{"compound": "Mg(0001) [P6₃/mmc]/La₂O₂Se(0001) [P-3m1] junction, fit 3", "method": "r2SCAN+rVV10", "remark": "this method failed a lab check: work of separation", "work of separation [J m-2]": 0.657}
{"compound": "InP(110) [F-43m]/Cu₂SiS₃(010) [Cc] heterojunction", "method": "r2SCAN+rVV10 with HSE06 band edges", "valence band offset of InP with respect to Cu₂SiS₃ [eV]": -0.0597, "conduction band offset of InP with respect to Cu₂SiS₃ [eV]": -1.18}
{"compound": "Fm-3m Au(111) on P-31m CaSb2O6(11-20)", "method": "r2SCAN+rVV10", "minimum distance across the interface d_min [angstrom]": 2.15, "interfacial dipole shift [eV]": -1.12}
{"compound": "C2/m AlNbO4(110) on P63/mmc MoTe2(0001)", "method": "r2SCAN+rVV10", "work of separation [J m-2]": 0.410, "minimum distance across the interface d_min [angstrom]": 2.97, "interfacial dipole shift [eV]": 0.400}
{"compound": "SrNb₂O₆(101) [P2₁/c]/MgF₂(101) [P4₂/mnm] junction", "method": "r2SCAN+rVV10", "work of separation [J m-2]": 0.875, "minimum distance across the interface d_min [angstrom]": 2.01, "interfacial dipole shift [eV]": -0.270}
{"compound": "OsSb₂(010) [Pnnm]/InP(110) [F-43m] junction", "method": "r2SCAN+rVV10", "work of separation [J m-2]": 1.36, "minimum distance across the interface d_min [angstrom]": 2.46, "interfacial dipole shift [eV]": -0.000744}
{"compound": "Rh₂P(110) [Fm-3m]/NiB(111) [Cmcm] junction", "method": "r2SCAN+rVV10", "work of separation [J m-2]": 2.96, "minimum distance across the interface d_min [angstrom]": 2.01, "Φ(Rh₂P) − Φ(NiB) [eV]": -0.448}
{"compound": "La(0001) [P6₃/mmc]/SrMg₂Sb₂(0001) [P-3m1] junction", "method": "r2SCAN+rVV10", "minimum distance across the interface d_min [angstrom]": 3.27, "interfacial dipole shift [eV]": 0.194}
{"compound": "Mg₃TeO₆", "space_group": "R-3", "observed": "density = 4.45 g/cm³ (single crystal, X-ray density, X-ray diffraction)", "method": "r²SCAN", "ρ [g/cm3]": 4.47, "energy relative to competing phases [meV per atom]": -49, "cohesion energy [eV/atom]": 4.78}
{"compound": "AlInAs₂(001) [P-4m2] [zincblende (100)] contacted by CrB(010) [Cmcm]", "method": "r2SCAN+rVV10 with HSE06 band edges", "remark": "this method failed a lab check: a barrier's change between two metals on one substrate", "n-type SBH [eV]": 0.708, "p-type SBH [eV]": 0.690}
{"compound": "P-3m1 CaMg2Sb2(0001) on P42/mnm TiO2(101), fit 3", "method": "r2SCAN+rVV10 with HSE06 band edges", "valence band offset of CaMg₂Sb₂ with respect to TiO₂ [eV]": 3.06, "conduction band offset of CaMg₂Sb₂ with respect to TiO₂ [eV]": 0.859}
{"compound": "Fm-3m PbTe(111) on F-43m InP(111)B, fit 2", "method": "r2SCAN+rVV10 with HSE06 band edges", "valence band offset of PbTe with respect to InP [eV]": -0.280, "conduction band offset of PbTe with respect to InP [eV]": -1.28}